DFT results

compound  space group  theory  result
Y2NiPt  Pmn21, orthorhombic  r2SCAN meta-GGA  unscreened plasma energy of free electrons 3.62 eV; least unscreened plasma energy over polarisations 2.86 eV; lowest plasmon 12.41 eV; plasmonic quality −ε1/ε2 at 633 nm 0.10; sunlight absorbed by an opaque piece 41 %; daylight through a 10 nm film 25 %
YPtZn3  P21/m, monoclinic  r2SCAN meta-GGA  unscreened plasma energy of free electrons 4.59 eV; least unscreened plasma energy over polarisations 3.95 eV; lowest plasmon 12.94 eV; plasmonic quality −ε1/ε2 at 633 nm 0.37; sunlight absorbed by an opaque piece 34 %; daylight through a 10 nm film 24 %
Zr2V3Si  P63/mmc, hexagonal  r2SCAN meta-GGA  unscreened plasma energy of free electrons 2.30 eV; lowest plasmon 18.06 eV; plasmonic quality −ε1/ε2 at 633 nm 0.07; sunlight absorbed by an opaque piece 40 %; daylight through a 10 nm film 22 %; mean interband ε2 from 800 to 2500 nm 52
MoCrAl2B2  Amm2, orthorhombic  r2SCAN meta-GGA  unscreened plasma energy of free electrons 2.28 eV; least unscreened plasma energy over polarisations 1.25 eV; lowest plasmon 21.88 eV; sunlight absorbed by an opaque piece 52 %; daylight through a 10 nm film 20 %; width of hyperbolic range 0.05 eV
LaY2In9  P4/mmm, tetragonal  r2SCAN meta-GGA  unscreened plasma energy of free electrons 5.53 eV; lowest plasmon 12.03 eV; plasmonic quality −ε1/ε2 at 633 nm 0.67; sunlight absorbed by an opaque piece 29 %; daylight through a 10 nm film 18 %; width of hyperbolic range 0.00 eV
Y2In3Ge3  Pmmm, orthorhombic  r2SCAN meta-GGA  unscreened plasma energy of free electrons 6.67 eV; least unscreened plasma energy over polarisations 6.28 eV; lowest plasmon 13.64 eV; plasmonic quality −ε1/ε2 at 633 nm 0.64; sunlight absorbed by an opaque piece 26 %; daylight through a 10 nm film 18 %
TiBiSb  Fmmm, orthorhombic  r2SCAN meta-GGA  unscreened plasma energy of free electrons 1.91 eV; least unscreened plasma energy over polarisations 1.73 eV; lowest plasmon 16.96 eV; sunlight absorbed by an opaque piece 42 %; daylight through a 10 nm film 14 %; width of hyperbolic range 0.00 eV
SmAu3Al7  R-3c, rhombohedral  r2SCAN meta-GGA  unscreened plasma energy of free electrons 3.63 eV; least unscreened plasma energy over polarisations 2.35 eV; lowest plasmon 15.46 eV; sunlight absorbed by an opaque piece 43 %; daylight through a 10 nm film 15 %; width of hyperbolic range 0.00 eV
SrMg6Ag4  P-6m2, hexagonal  r2SCAN meta-GGA  unscreened plasma energy of free electrons 5.37 eV; least unscreened plasma energy over polarisations 4.64 eV; lowest plasmon 8.40 eV; plasmonic quality −ε1/ε2 at 633 nm 2.3; sunlight absorbed by an opaque piece 17 %; daylight through a 10 nm film 41 %
Ca2Pd6B  Fm-3m, cubic  r2SCAN meta-GGA  unscreened plasma energy of free electrons 4.05 eV; lowest plasmon 10.88 eV; plasmonic quality −ε1/ε2 at 633 nm 0.16; sunlight absorbed by an opaque piece 45 %; daylight through a 10 nm film 28 %; mean interband ε2 from 800 to 2500 nm 19
YAgHgCd  F-43m, cubic  r2SCAN meta-GGA  unscreened plasma energy of free electrons 5.12 eV; lowest plasmon 9.85 eV; plasmonic quality −ε1/ε2 at 633 nm 1.1; sunlight absorbed by an opaque piece 38 %; daylight through a 10 nm film 33 %; mean interband ε2 from 800 to 2500 nm 30
Ta4Mo3Pt  Pmmm, orthorhombic  r2SCAN meta-GGA  unscreened plasma energy of free electrons 4.71 eV; lowest plasmon 14.99 eV; plasmonic quality −ε1/ε2 at 633 nm 0.05; sunlight absorbed by an opaque piece 37 %; daylight through a 10 nm film 13 %; width of hyperbolic range 0.00 eV
AgAu8Zn6  R-3, rhombohedral  r2SCAN meta-GGA  unscreened plasma energy of free electrons 5.53 eV; least unscreened plasma energy over polarisations 5.22 eV; plasmonic quality −ε1/ε2 at 633 nm 1.5; sunlight absorbed by an opaque piece 22 %; daylight through a 10 nm film 28 %; width of hyperbolic range 0.00 eV
W2RhB2  Immm, orthorhombic  r2SCAN meta-GGA  unscreened plasma energy of free electrons 4.43 eV; least unscreened plasma energy over polarisations 3.51 eV; sunlight absorbed by an opaque piece 41 %; daylight through a 10 nm film 17 %; width of hyperbolic range 0.00 eV; mean interband ε2 from 800 to 2500 nm 39
Ag8Al2Sn  C2/m, monoclinic  r2SCAN meta-GGA  unscreened plasma energy of free electrons 7.06 eV; least unscreened plasma energy over polarisations 6.92 eV; plasmonic quality −ε1/ε2 at 633 nm 0.98; sunlight absorbed by an opaque piece 23 %; daylight through a 10 nm film 28 %; width of hyperbolic range 0.00 eV
AgPtO3  Fd-3m  r2SCAN meta-GGA  unscreened plasma energy of free electrons 1.54 eV; lowest plasmon 6.20 eV; sunlight absorbed by an opaque piece 72 %; daylight through a 10 nm film 80 %; mean interband ε2 from 800 to 2500 nm 6.7
Sc3RuIn3Sn2  P-62m, hexagonal  r2SCAN meta-GGA  unscreened plasma energy of free electrons 2.07 eV; least unscreened plasma energy over polarisations 2.02 eV; lowest plasmon 13.51 eV; sunlight absorbed by an opaque piece 49 %; daylight through a 10 nm film 18 %; width of hyperbolic range 0.00 eV
Zr4Cu  I4/m, tetragonal  r2SCAN meta-GGA  unscreened plasma energy of free electrons 3.55 eV; least unscreened plasma energy over polarisations 3.32 eV; lowest plasmon 15.60 eV; plasmonic quality −ε1/ε2 at 633 nm 0.19; sunlight absorbed by an opaque piece 37 %; daylight through a 10 nm film 22 %
CoPd  Cmmm, orthorhombic  r2SCAN meta-GGA  unscreened plasma energy of free electrons 5.79 eV; least unscreened plasma energy over polarisations 5.49 eV; plasmonic quality −ε1/ε2 at 633 nm 0.27; sunlight absorbed by an opaque piece 34 %; daylight through a 10 nm film 18 %; width of hyperbolic range 0.00 eV
TaGeAs  P4/nmm, tetragonal  r2SCAN meta-GGA  unscreened plasma energy of free electrons 2.72 eV; least unscreened plasma energy over polarisations 2.15 eV; lowest plasmon 19.94 eV; sunlight absorbed by an opaque piece 52 %; daylight through a 10 nm film 22 %; width of hyperbolic range 0.00 eV
LaAgAu  P-6m2, hexagonal  r2SCAN meta-GGA  unscreened plasma energy of free electrons 4.76 eV; least unscreened plasma energy over polarisations 4.00 eV; lowest plasmon 10.57 eV; plasmonic quality −ε1/ε2 at 633 nm 0.98; sunlight absorbed by an opaque piece 34 %; daylight through a 10 nm film 41 %
Sc2NiIrGa4  Amm2, orthorhombic  r2SCAN meta-GGA  unscreened plasma energy of free electrons 4.17 eV; least unscreened plasma energy over polarisations 3.46 eV; lowest plasmon 15.65 eV; plasmonic quality −ε1/ε2 at 633 nm 0.00; sunlight absorbed by an opaque piece 44 %; daylight through a 10 nm film 27 %
SrCu5Si2  Immm, orthorhombic  r2SCAN meta-GGA  unscreened plasma energy of free electrons 5.53 eV; least unscreened plasma energy over polarisations 4.66 eV; lowest plasmon 14.78 eV; plasmonic quality −ε1/ε2 at 633 nm 0.51; sunlight absorbed by an opaque piece 36 %; daylight through a 10 nm film 41 %
Mg8Sn2Si  C2/m, monoclinic  r2SCAN meta-GGA  unscreened plasma energy of free electrons 4.87 eV; least unscreened plasma energy over polarisations 3.52 eV; lowest plasmon 12.49 eV; sunlight absorbed by an opaque piece 35 %; daylight through a 10 nm film 19 %; width of hyperbolic range 0.00 eV